Crystal & Functional & Absorption of a small sphere in water (400 to 700 nm) [μm²/μm³] & Absorption of a small sphere in water (700 to 1350 nm) [μm²/μm³] \\
\hline
α-hafnium diantimonide & r²SCAN & 10 & 3.8 \\